| crystal | case | functional | remark | QCC C_Q for Zn-67 [MHz] |
|---|---|---|---|---|
| amorphous multicomponent oxide with In, Ga and Zn cations in a mole ratio of 1:4:1 | Zn atom (bonded to 4 O; 2.73 Å from the defect) at an O vacancy holding one H (charge +1; as H on metal; the missing O was bonded to 3 Ga; nearest metals Ga at 1.8 Å, Ga at 2.3 Å, Ga at 2.8 Å, Ga at 3.0 Å and Ga at 3.1 Å) | LAK on r2SCAN geometries | such values missed their lab check; a learned potential made the glass | 17.5 |